DFT results

Pt2B, (010) film, about 8 Å thick, with Ni for the outermost Pt by HSE06 → DOS near EF (about ±0.2 eV) 0.259 states/eV per atom
(100)-oriented TiZr₅C₆ surface (space group C2/m), 13.8 Å slab by r2SCAN → DOS near EF (about ±0.2 eV) 0.126 states/eV per atom
Sr4GaBi (space group C2/c), (010) surface, 14.7 Å film by PBEsol → DOS near EF (about ±0.2 eV) 0.666 states/eV per atom
(110)-oriented InLaMgSr surface (space group P4mm), 5.6 Å slab by r2SCAN → DOS near EF (about ±0.2 eV) 1.055 states/eV per atom
Sc6MnAs2 (space group P-62m), (10-10) surface, 12.5 Å film by PBEsol → DOS near EF (about ±0.2 eV) 0.885 states/eV per atom
(001)-oriented BiZr surface (space group P4/nmm), 18.8 Å slab by SG4 → DOS near EF (about ±0.2 eV) 0.603 states/eV per atom
Ir5InGa4 (space group P4/mmm) by PBEsol → DOS near EF (about ±0.2 eV) 0.279 states/eV per atom, Voigt–Reuss–Hill shear modulus 78.46 GPa, polycrystalline Young's modulus (Hill) 211.4 GPa, C11 366.7 GPa, C12 140.4 GPa, C13 186.9 GPa
(112̄0)-oriented NiPd₃Co₂ surface (space group P3m1), 6.6 Å slab by r2SCAN → DOS near EF (about ±0.2 eV) 0.938 states/eV per atom, spin polarization ratio near the Fermi energy -61.17 %, largest local spin magnetic moment μ_spin 2.203 Bohr magnetons
(112̄0)-oriented AlLaSi₂ surface (space group P3̄m1), 10.4 Å slab by rev-vdW-DF2 → DOS near EF (about ±0.2 eV) 0.327 states/eV per atom
Sn₂Al₂GaRhSc₃ (space group Amm2) by SG4 → DOS near EF (about ±0.2 eV) 0.336 states/eV per atom
(100)-oriented AlPdCaSi₂ surface (space group I4̄m2), 8.1 Å slab by N12 (remark: doubtful) → DOS near EF (about ±0.2 eV) 0.319 states/eV per atom
Al₃Fe₃Mn₂ (space group Immm) by HSE06 → DOS near EF (about ±0.2 eV) 0.311 states/eV per atom